First-principles data

C2 O6 Rb1 Sc1 in R-3 by DFT (PBEsol) → static ε_r 8.5
Be2 S1 Se2 Zn1 in Cmc2_1 by DFT (r2SCAN) → static ε_r 8.0